First-principles data

crystal, space group, method, ε1 at 633 nm, "optical dielectric constant (imaginary part, 633 nm)"
tetragonal ordered Au3In0.75Al0.25, P4/mmm, r²SCAN, -14, 11
monoclinic NiSnSr, C2/m, r²SCAN, -1.6, 12
monoclinic S2Sc4SeSi, P2/m, r²SCAN, 4.1, 9.7
orthorhombic NbRh, Pmma, r²SCAN, -3.4, 30
Ta3MoFe2, P4/mmm, r²SCAN, 5.2, 33
trigonal CoMo2P4Ti, P-3m1, r²SCAN, 9.4, 17
orthorhombic Co3Pt2V3, Pmmm, r²SCAN, 4.9, 34
tetragonal GaNi7Si2, I4/mmm, r²SCAN, -9.7, 17